Simulation summary

Calculations on Mg₃Al₂O₆ (R3m) (external pressure of 12 GPa) with GGA-PBE yield a computed band gap of 4.16 eV.
Calculations on ordered Sc₀.₅Al₀.₅N (I4₁/amd) with GGA-PBEsol yield a computed band gap of 0.86 eV.